DFT results

compound; symmetry; case; method; calculated band gap of the junction material with spin-orbit coupling [eV]
Be2InGa3Sn2As8; P-4; -; HSE06 with spin-orbit coupling, on the junction's k-mesh; 1.07
GaInZnAs₂S; No. 8; donors: 5, acceptors: 5, bias: 0.3; HSE06 with spin-orbit coupling, on the junction's k-mesh; 1.23